ZnSe, nearest-neighbor Vac_Zn–In_Zn pair, charge -1, atom: Se with 3 Zn at 2.38 to 2.39 Å, 2.3 Å from the defect | r2SCAN ΔSCF (remark: such values missed their lab check, which had only other elements) | binding-energy shift of the Se 3d photoemission peak from its position in the defect-free material: -1.09 eV | initial-state component of the selenium 3d XPS chemical shift, referenced to the defect-free host: -1.11 eV | core-hole screening component of the selenium 3d XPS chemical shift vs. the defect-free crystal: 0.02 eV
2H-WSe2, nearest-neighbor Mo_W–Cl_Se pair, 2H polytype, at the measured lattice, charge +1, atom: Se with 2 W at 2.52 Å, 1 Mo at 2.53 Å and 1 Cl at 3.24 Å, 2.5 Å from the defect | PBEsol ΔSCF on r2SCAN geometries (remark: such values missed their lab check, which had only other elements) | binding-energy shift of the Se 3d photoemission peak from its position in the defect-free material: 0.39 eV